Calculated properties

ScBi2AlO6 (space group R3) by PBE → cell length a 5.603 Å, c lattice constant 14.07 Å, density 7.630 g cm⁻³, mean nearest-neighbor separation 2.036 Å
SrAl2ZrO6 (space group P4/mmm), at 6 GPa by r2SCAN → cell length a 3.653 Å, c lattice constant 7.310 Å, density 5.599 g cm⁻³, mean nearest-neighbor separation 1.964 Å, minimum first-shell distance around Al 1.808 Å, maximum first-shell bond length around aluminum 1.847 Å